Computed values

Task: estimate the r²SCAN + transition-state theory result for H_i in a-In-W-O (In:W = 5:1) (165-atom supercell, sample 4) (remark: a learned potential made the glass; the activation energy is too high, to judge by measurements on In-Ga-Zn oxides).
Answer: log10 of the defect's diffusivity in cm²/s (at 100 °C, Fermi level at the conduction band minimum, with trapping at charge -1) -18.1, log10 of the defect's diffusivity in cm²/s (at 200 °C, Fermi level at the conduction band minimum, with trapping at charge -1) -14.7, log10 of the defect's diffusivity in cm²/s (at 300 °C, Fermi level at the conduction band minimum, with trapping at charge -1) -12.5 and log10 of the defect's diffusivity in cm²/s (at 400 °C, Fermi level at the conduction band minimum, with trapping at charge -1) -10.9